Formula, Symmetry, Theory, Result
GeNbSbO₅, No. 14, r2SCAN+rVV10, volume per atom 14.0 Å³ per atom
CuSc₂O₃(TeO₃), No. 7, r2SCAN+rVV10, formation energy -2.39 eV/atom
ordered Cs₁.₅Li₀.₅Sr₃Si₈, No. 122, DFT (r2SCAN), volume per atom 29.5 Å³ per atom
MgGeP₂, No. 122, DFT (r2SCAN), formation energy -0.40 eV/atom